Simulation summary

[r2SCAN meta-GGA] LiAlGeS4 (I-4): calculated band gap = 3.16 eV
[r²SCAN+rVV10] Sn4TeSe3 (Pm): calculated band gap = 0.71 eV
[G0W0 with spin-orbit coupling] Li5TlCl8 (Cmmm): calculated band gap = 4.83 eV
[r2SCAN meta-GGA] Co8H (P-3m1): calculated band gap = 0.00 eV
[HSE06 hybrid DFT] HfMoN2 (Pnma): calculated band gap = 0.00 eV
[r2SCAN meta-GGA] Ti3NbC4 (Cmmm): calculated band gap = 0.00 eV
[r2SCAN meta-GGA] Hf2MoSi2 (P4/mbm): calculated band gap = 0.00 eV
[HSE06 hybrid DFT] KGe3As3 (Pnma): calculated band gap = 1.16 eV